Calculated properties

AlB2-type TaB2 [P6/mmm], P substituting for B, 1 in 16 by DFT-PBEsol → density of states within about 0.4 eV of the Fermi level 0.355 states/eV per atom